Calculated properties

the reaction SiH3Cl* → SiH2Cl* + H* on Si-terminated IrSi(011) (axes b < a < c) precovered with 4.4 PF3 per nm² (1.57 nm² cell) was studied in rev-vdW-DF2, where its Si–H distance in the transition state, breaking bond equals 1.61 Å, its imaginary frequency of the transition state (magnitude, rigid slab) equals 23 cm^-1, its net adsorbate charge at the transition state from Bader analysis equals 0.10 e and its ΔE_ZPE‡ for the forward reaction equals -0.01 eV.

Si₃H₈(ads) → SiH₃SiHSiH₃(ads) + H(ads) on HfSi(210) (Si termination, b < c < a setting) was studied in rev-vdW-DF2 (remark: the barrier may be too low, as DFT didn't follow the whole path), where its Si–H distance in the transition state, breaking bond equals 2.16 Å, its imaginary frequency of the transition state (magnitude, rigid slab) equals 645 cm^-1, its net adsorbate charge at the transition state from Bader analysis equals -1.25 e and its ΔE_ZPE‡ for the forward reaction equals -0.08 eV.

Within rev-vdW-DF2, the splitting of surface-bound SiHCl₃ into surface-bound SiCl₃ and one hydrogen adatom on the Si termination of C54-TiSi₂(111) precovered with CH₃ at an areal density of 8.8 nm⁻² (1.36 nm² cell) (remark: the barrier may be too high, as the path starts above the reactants' lowest state; the surface itself rearranges; the layer rearranges into a higher form than its reference, and a lower one may exist; may include a further rebuilding of the surface; a lower path, on which other bonds change too, may exist; the barrier may be too low, as DFT didn't follow the whole path) is found to have a Si–H distance in the transition state, breaking bond of 2.28 Å, an imaginary frequency of the transition state (magnitude, rigid slab) of 541 cm^-1, a net adsorbate charge at the transition state from Bader analysis of -0.81 e and a ΔE_ZPE‡ for the forward reaction of -0.11 eV.

cleavage of Si₂H₆* into SiH₃SiH₂* + H* on a tetragonal WSi₂(112) slab terminated by Si and pre-covered by 4.8 CH₃ per nm² (1.24 nm² cell) was studied in rev-vdW-DF2, where its Si–H distance in the transition state, breaking bond equals 1.57 Å, its imaginary frequency of the transition state (magnitude, rigid slab) equals 39 cm^-1, its net adsorbate charge at the transition state from Bader analysis equals -0.01 e and its ΔE_ZPE‡ for the forward reaction equals -0.01 eV.

the reaction SiH4* + F* → SiH3* + HF* on Si-terminated tetragonal MoSi2(112) precovered with 16.9 F per nm² (1.24 nm² cell) was studied in rev-vdW-DF2 (remark: the layer has a lower arrangement that the search missed; the surface itself rearranges; the layer rearranges into a lower form than its reference; may include a further rebuilding of the surface; the barrier may be too low, as DFT didn't follow the whole path), where its Si–H distance in the transition state, breaking bond equals 2.00 Å, its H···F distance in the TS geometry (bond making) equals 1.07 Å, its imaginary frequency of the transition state (magnitude, rigid slab) equals 388 cm^-1, its net adsorbate charge at the transition state from Bader analysis equals -0.06 e and its ΔE_ZPE‡ for the forward reaction equals -0.14 eV.

the reaction SiH₂Cl₂* → SiHCl₂* + H* on Ni-terminated δ-Ni₂Si(100) (axes b < a < c) precovered with 5.7 CO per nm² (1.05 nm² cell) was studied in rev-vdW-DF2 (remark: the layer rearranges into a higher form than its reference, and a lower one may exist), where its Si–H distance in the transition state, breaking bond equals 2.16 Å, its imaginary frequency of the transition state (magnitude, rigid slab) equals 388 cm^-1, its net adsorbate charge at the transition state from Bader analysis equals -0.05 e and its ΔE_ZPE‡ for the forward reaction equals -0.04 eV.

Within rev-vdW-DF2, the reaction SiH3Cl* → SiH2Cl* + H* on Co/Si-terminated CoSi(100) precovered with 3.4 CH2CHCH2 per nm² (1.17 nm² cell) (remark: the layer rearranges into a higher form than its reference, and a lower one may exist) is found to have a Si–H distance in the transition state, breaking bond of 2.59 Å, an imaginary frequency of the transition state (magnitude, rigid slab) of 435 cm^-1, a net adsorbate charge at the transition state from Bader analysis of -0.33 e and a ΔE_ZPE‡ for the forward reaction of -0.06 eV.